Simulation summary

Compound & Space group & System & Method & Remark & Result \\
\hline
Si(110):H (1 H per top Si) & - & etch step (*Si)(*SiH)2Si(NH2) + H2O(g) → (*Si)(*SiH)Si(NH2)(OH) + *SiH2 (H2O breaking the Si-Si chain bond), 1.25 nm² cell & HSE06-D3(BJ)//r²SCAN+rVV10 & not checked against measurements & E$_{ads}$ = E(surface + reactant) − E(surface) − E(reactant) -0.29 eV; product energy relative to the separated reactants 0.43 eV; reaction energy from separated reactants to product at the most favorable site found 0.41 eV \\
OH-terminated α-cristobalite SiO$_{2}$(101) with 4.9 single Si-OH groups per nm² & - & band of the O-H stretch of weakly hydrogen-bonded OH bonded to Si (the higher in wavenumber of 2 such; 2 modes per cell) at the reacting site before the step O-H* + Hf(MeCp)2Me(OMe) → O-Hf(MeCp)2Me* + MeOH, 1.6 nm² cell & DFT-PBEsol & such values missed their lab check in r2SCAN+rVV10 & intensity-weighted average harmonic wavenumber 3587 cm^-1 \\
bare α-Al2O3(0001) & - & surface Al atom (bonded to 3 O, and to N of the adsorbate; 0.4 Å above the adsorbate-free surface's top heavy atom; Al-O 1.73 to 1.75 Å, Al-adsorbate N 1.94 Å) beside intact adsorbed Ta(NMe2)5, coverage 0.73 per nm² & r²SCAN ΔSCF on r²SCAN+rVV10 geometries & its lab check passed, but had no case like this; partly dissociated, with a bond stretched by over 18%; its calibration, in a metal, may not carry over; at best metastable, as a reacted form is lower & Al 2p3/2 core-level binding energy (CLBE, from the surface's pre-adsorption vacuum level, aligned to one measured peak) 77.63 eV \\
RhAl & Pm-3m & in tension along [111], other stresses relaxed & DFT-r2SCAN & past the first instability in r2SCAN & strain energy at 17.5% tensile strain 210.7 meV/atom; strain energy at 20% tensile strain 253.7 meV/atom; strain energy at 22.5% tensile strain 296.7 meV/atom; strain energy at 25% tensile strain 339.4 meV/atom; strain energy at 27.5% tensile strain 381.4 meV/atom; strain energy at 30% tensile strain 422.3 meV/atom \\
Ir(cod)(Cp)* → Ir(cyclo[CH$_{2}$CH$_{2}$CHCHCH$_{2}$CHCHCH])(Cp)* + H* on Ir(100) & - & cod: 1,5-cyclooctadiene & RPBE//rev-vdW-DF2 & this method puts whole depositions too far uphill; an adsorbate's ring lies on the surface, and has nearly left its metal & surface reaction energy ΔE, each adsorbate in its own cell -1.65 eV \\
AlH(CH$_{3}$)$_{2}$* dissociation to Al(CH$_{3}$)$_{2}$* and H* on the Al/Ni-terminated NiAl(110) surface at a preadsorbed CH$_{3}$ coverage of 7.5 nm⁻² & - & 0.94 nm² cell & r²SCAN+rVV10//rev-vdW-DF2 & the same calculation in rev-vdW-DF2 missed its lab check on clean surfaces' barriers; the layer has a lower arrangement that the search missed; counts from the reactant's rearranged layer; the top may be too high, as its layer is in a higher form than the reactant's & saddle-point energy with respect to the gaseous reactant -1.17 eV; coverage-induced shift of the transition-state energy from its clean-surface value, both relative to the gas phase 0.87 eV \\
(K,Ta)-substituted perovskite CaTiO$_{3}$ with 1 K_Ca and 1 Ta_Ti in a 8-f.u. cell & - & one quasi-random cell, stress-free, space group P1, pseudocubic axes a ≤ b ≤ c & DFT (LDA) & not checked against measurements; the perovskite cell's tilts and polarity may come from its cation order; the cell is polar, so this may be a frozen ferroelectric's response; includes local shifts around the defects & ionic polarization calculated from formal charges 8.3 μC cm⁻² \\
titanium silicide (TiSi$_{2}$) & Fddd & stoichiometric crystal, with a the shortest axis and c the longest & r²SCAN + transition-state theory with r²SCAN vibrations & this method missed its lab check on diffusion in compounds; leaves out a mechanism that could be faster; a lower path may exist & D$_{0}$ for net transport of whole formula units (not tracer), ∥ a 7 cm²/s \\